{"formula": "(10-10) rhombohedral TiCrC2 surface", "sg": "R-3m", "case": "film 3.4 angstroms in thickness", "xc": "GGA-PBE", "remark": "doubtful", "γ_surf [J m-2]": 2.61}
{"formula": "CuPt-ordered Ga2PAs", "sg": "R3m", "case": "(11-20) surface, 7.8 Å film", "xc": "r²SCAN", "γ_surf [J m-2]": 0.78}
{"formula": "(001) MnP-type zirconium monotelluride surface", "sg": "Pnma", "case": "film 10.6 angstroms in thickness", "xc": "WC", "remark": "doubtful: it includes the strain energy of another functional's geometry", "γ_surf [J m-2]": 1.24}
{"formula": "(110) orthorhombic WMoSi4 surface", "sg": "Cmme", "case": "film 7.8 angstroms in thickness", "xc": "PET-OMAD-S (machine-learned potential)", "γ_surf [J m-2]": 2.71}
{"formula": "(10-10) rhombohedral LaY surface", "sg": "R-3m", "case": "film 5.3 angstroms in thickness", "xc": "GGA-PBE", "γ_surf [J m-2]": 0.94}
{"formula": "(100) orthorhombic Hf3ZrN4 surface", "sg": "Imm2", "case": "film 7.8 angstroms in thickness", "xc": "GGA-PBE", "remark": "doubtful: it includes the strain energy of another functional's geometry", "γ_surf [J m-2]": 2.75}
{"formula": "(100) tetragonal CaBe2Ge2 surface", "sg": "P4/nmm", "case": "film 4.0 angstroms in thickness", "xc": "MACE-MPA-0 (machine-learned potential)", "γ_surf [J m-2]": 0.82}
{"formula": "(001) cubic strontium disilicide surface", "case": "film 8.1 angstroms in thickness", "xc": "GGA-PBEsol", "γ_surf [J m-2]": 0.97}
{"formula": "(010) orthorhombic FeNiGe2 surface", "sg": "Pmn21", "case": "film 5.5 angstroms in thickness", "xc": "GGA-PBE", "remark": "doubtful: it includes the strain energy of another functional's geometry", "γ_surf [J m-2]": 2.07}
{"formula": "(010) orthorhombic nickel monosilicide surface", "sg": "Pmmn", "case": "film 14.6 angstroms in thickness", "xc": "r2SCAN+rVV10", "remark": "doubtful: it includes the strain energy of another functional's geometry", "γ_surf [J m-2]": 2.05}
{"formula": "(110) monoclinic MoGeSi surface", "sg": "C2/m", "case": "film 12.0 angstroms in thickness", "xc": "r²SCAN", "remark": "doubtful: it includes the strain energy of another functional's geometry", "γ_surf [J m-2]": 1.96}
{"formula": "NiW", "sg": "P4/mmm", "case": "(110) surface, 5.6 Å film", "xc": "GGA-PBEsol", "γ_surf [J m-2]": 3.25}